When Na2FeAlSi4O12 [No. 5] is calculated with r2SCAN+U shifted to the HSE06 gap, the photon energy at which the direct absorption coefficient reaches 1 μm⁻¹ is 4.34 eV, the calculated optical absorption onset relative to E_g is 0.01 eV, the photon energy at which the direct absorption coefficient reaches 10 μm⁻¹ is 4.73 eV, the absorption coefficient at 589 nm from direct transitions is 0.00 per μm and the ideal PCE at 0.5 μm absorber thickness (direct transitions only) is 0.0 %.

When Na3BiCl6 [No. 148] is calculated with r2SCAN+rVV10 shifted to the HSE06 gap, the photon energy at which the direct absorption coefficient reaches 1 μm⁻¹ is 5.17 eV, the calculated optical absorption onset relative to E_g is 0.23 eV, the photon energy at which the direct absorption coefficient reaches 10 μm⁻¹ is 5.17 eV, the absorption coefficient at 589 nm from direct transitions is 0.00 per μm and the ideal PCE at 0.5 μm absorber thickness (direct transitions only) is 0.0 %.

We ran r2SCAN shifted to the HSE06 gap on Tl2SrCr2O8 [No. 166] and found that its photon energy at which the direct absorption coefficient reaches 1 μm⁻¹ is 3.59 eV, its calculated optical absorption onset relative to E_g is 0.07 eV, its photon energy at which the direct absorption coefficient reaches 10 μm⁻¹ is 3.67 eV, its absorption coefficient at 589 nm from direct transitions is 0.00 per μm and its ideal PCE at 0.5 μm absorber thickness (direct transitions only) is 0.9 %.

We ran r2SCAN+rVV10 shifted to the HSE06 gap on C14H14O2S2 [No. 15] and found that its photon energy at which the direct absorption coefficient reaches 1 μm⁻¹ is 4.00 eV, its calculated optical absorption onset relative to E_g is 0.04 eV, its photon energy at which the direct absorption coefficient reaches 10 μm⁻¹ is 4.04 eV, its absorption coefficient at 589 nm from direct transitions is 0.00 per μm and its ideal PCE at 0.5 μm absorber thickness (direct transitions only) is 0.0 %.

We ran r2SCAN shifted to the HSE06 gap on dirubidium peroxide [No. 64] and found that its photon energy at which the direct absorption coefficient reaches 1 μm⁻¹ is 3.81 eV, its calculated optical absorption onset relative to E_g is 0.16 eV, its photon energy at which the direct absorption coefficient reaches 10 μm⁻¹ is 4.51 eV, its absorption coefficient at 589 nm from direct transitions is 0.00 per μm and its ideal PCE at 0.5 μm absorber thickness (direct transitions only) is 0.4 %.

We ran r2SCAN shifted to the HSE06 gap on Cs3Pm(PO4)2 [P-3m1] (remark: 4f levels left out) and found that its photon energy at which the direct absorption coefficient reaches 1 μm⁻¹ is 6.56 eV, its calculated optical absorption onset relative to E_g is 0.16 eV, its photon energy at which the direct absorption coefficient reaches 10 μm⁻¹ is 7.08 eV, its absorption coefficient at 589 nm from direct transitions is 0.00 per μm and its ideal PCE at 0.5 μm absorber thickness (direct transitions only) is 0.0 %.

We ran r2SCAN shifted to the HSE06 gap on KSbBr2F4 [No. 84] and found that its photon energy at which the direct absorption coefficient reaches 1 μm⁻¹ is 4.72 eV, its calculated optical absorption onset relative to E_g is 0.59 eV, its photon energy at which the direct absorption coefficient reaches 10 μm⁻¹ is 5.69 eV, its absorption coefficient at 589 nm from direct transitions is 0.00 per μm and its ideal PCE at 0.5 μm absorber thickness (direct transitions only) is 0.0 %.

When layered perovskite BaLa4Ti4O15 is calculated with r2SCAN shifted to the HSE06 gap, the photon energy at which the direct absorption coefficient reaches 1 μm⁻¹ is 4.26 eV, the calculated optical absorption onset relative to E_g is 0.03 eV, the photon energy at which the direct absorption coefficient reaches 10 μm⁻¹ is 4.53 eV, the absorption coefficient at 589 nm from direct transitions is 0.00 per μm and the ideal PCE at 0.5 μm absorber thickness (direct transitions only) is 0.0 %.

We ran r2SCAN+rVV10 shifted to the HSE06 gap on C12H32S2Si4 [No. 2] and found that its photon energy at which the direct absorption coefficient reaches 1 μm⁻¹ is 5.26 eV, its calculated optical absorption onset relative to E_g is 0.30 eV, its photon energy at which the direct absorption coefficient reaches 10 μm⁻¹ is 6.54 eV, its absorption coefficient at 589 nm from direct transitions is 0.00 per μm and its ideal PCE at 0.5 μm absorber thickness (direct transitions only) is 0.0 %.

When NaTl2AgF6 [No. 146] is calculated with r2SCAN shifted to the HSE06 gap, the photon energy at which the direct absorption coefficient reaches 1 μm⁻¹ is 3.89 eV, the calculated optical absorption onset relative to E_g is 0.36 eV, the photon energy at which the direct absorption coefficient reaches 10 μm⁻¹ is 4.00 eV, the absorption coefficient at 589 nm from direct transitions is 0.00 per μm and the ideal PCE at 0.5 μm absorber thickness (direct transitions only) is 0.2 %.

We ran r2SCAN+U shifted to the HSE06 gap on MnZrTaO6 [No. 102] and found that its photon energy at which the direct absorption coefficient reaches 1 μm⁻¹ is 2.87 eV, its calculated optical absorption onset relative to E_g is 0.05 eV, its photon energy at which the direct absorption coefficient reaches 10 μm⁻¹ is 4.29 eV, its absorption coefficient at 589 nm from direct transitions is 0.00 per μm and its ideal PCE at 0.5 μm absorber thickness (direct transitions only) is 3.5 %.

We ran r2SCAN+U shifted to the HSE06 gap on cryolite-type sodium hexafluorovanadate(III) and found that its photon energy at which the direct absorption coefficient reaches 1 μm⁻¹ is 7.34 eV, its calculated optical absorption onset relative to E_g is 3.62 eV, its photon energy at which the direct absorption coefficient reaches 10 μm⁻¹ is 7.60 eV, its absorption coefficient at 589 nm from direct transitions is 0.00 per μm and its ideal PCE at 0.5 μm absorber thickness (direct transitions only) is 0.1 %.

We ran r2SCAN+U shifted to the HSE06 gap on RbTlUBr6 [No. 163] and found that its photon energy at which the direct absorption coefficient reaches 1 μm⁻¹ is 3.71 eV, its calculated optical absorption onset relative to E_g is 0.75 eV, its photon energy at which the direct absorption coefficient reaches 10 μm⁻¹ is 4.59 eV, its absorption coefficient at 589 nm from direct transitions is 0.00 per μm and its ideal PCE at 0.5 μm absorber thickness (direct transitions only) is 1.3 %.

We ran r2SCAN shifted to the HSE06 gap on Pb2B2O5 [No. 1] and found that its photon energy at which the direct absorption coefficient reaches 1 μm⁻¹ is 4.05 eV, its calculated optical absorption onset relative to E_g is 0.29 eV, its photon energy at which the direct absorption coefficient reaches 10 μm⁻¹ is 4.70 eV, its absorption coefficient at 589 nm from direct transitions is 0.00 per μm and its ideal PCE at 0.5 μm absorber thickness (direct transitions only) is 0.0 %.

When C12H17NO3S [P-1] is calculated with r2SCAN+rVV10 shifted to the HSE06 gap, the photon energy at which the direct absorption coefficient reaches 1 μm⁻¹ is 4.96 eV, the calculated optical absorption onset relative to E_g is 0.03 eV, the photon energy at which the direct absorption coefficient reaches 10 μm⁻¹ is 5.68 eV, the absorption coefficient at 589 nm from direct transitions is 0.00 per μm and the ideal PCE at 0.5 μm absorber thickness (direct transitions only) is 0.0 %.

We ran r2SCAN+rVV10 shifted to the HSE06 gap on ordered In0.5Ga0.5Cl2 [No. 62] and found that its photon energy at which the direct absorption coefficient reaches 1 μm⁻¹ is 4.69 eV, its calculated optical absorption onset relative to E_g is 0.22 eV, its photon energy at which the direct absorption coefficient reaches 10 μm⁻¹ is 5.05 eV, its absorption coefficient at 589 nm from direct transitions is 0.00 per μm and its ideal PCE at 0.5 μm absorber thickness (direct transitions only) is 0.0 %.